DFT results

Crystal & System & Method & Remark & Electron affinity χ referenced to the bulk CBM on the side with the higher vacuum level [eV] & Bulk-referenced electron affinity (lower-vacuum-level side) [eV] \\
\hline
a free-standing (010) film of 6 cation layers cut from antipolar orthorhombic (Pbca) Hf0.5Zr0.5O2 & indexed on a 10.0 × 5.2 × 5.1 Å cell, Hf and Zr in alternate planes, bare & one-shot HSE06 on r2SCAN+rVV10 orbitals and geometries & not checked against measurements; the k-mesh can miss a band edge & 4.16 & 3.26 \\